DFT results

At the DFT (r2SCAN) level, Y4Ag2In5 (space group P2/m) shows a second-order elastic constant C$_{44}$ of 39.9 GPa, a second-order elastic constant C$_{55}$ of 30.7 GPa, a second-order elastic constant C$_{66}$ of 40.9 GPa, a second-order elastic constant C$_{15}$ of -4.5 GPa, a second-order elastic constant C$_{25}$ of 4.1 GPa and a second-order elastic constant C$_{35}$ of -0.5 GPa. According to DFT (r2SCAN), Pt$_3$Sn$_2$Ge$_2$ (space group C2/m) has a second-order elastic constant C$_{46}$ of 25.1 GPa.